DFT results

Within r²SCAN, IrRh<sub>9</sub>Zn<sub>2</sub> (P4/mmm, tetragonal) is found to have a principal EFG component V<sub>zz</sub> at the Zn site of 0.39 ×10²¹ V/m², an EFG asymmetry parameter η at the Zn site of 0.00, a magnitude of e²qQ/h at the Zn site of 1.14 MHz and a Zn NQR frequency ν<sub>NQR</sub> (highest line) of 0.342 MHz.

Within HSE06, Ba3PdAs4 (Immm) is found to have a calculated direct band gap of 0.23 eV, a calculated band-gap energy (incl. SOC) of 0.20 eV and a calculated smallest direct gap including spin–orbit coupling (SOC) of 0.24 eV.